Compound & Symmetry & Method & Volume per atom [A^3/atom] \\
\hline
LuVO3 & R-3 & r2SCAN meta-GGA & 11.8 \\
Li3Fe5O8 & C2/m & r2SCAN+U & 9.5 \\